| Crystal | System | Functional | Remark | log10 of the reaction probability at 250 °C |
|---|---|---|---|---|
| bare TiN(100) surface | reaction [C4H9S]* + W(CO)6 → [C4H9S]W(CO)5* + CO at a full inhibitor layer of butanethiol (bound by BuSH → C4H9S* + ½ H2; 5.6 per nm²), 1.78 nm² slab cell, gas phase at 10 Pa | transition-state theory on r²SCAN+rVV10 | not checked against measurements; from a constrained structure, not a true saddle; the reference layer relaxed to a lower form; with estimated vibrations | -51.7 |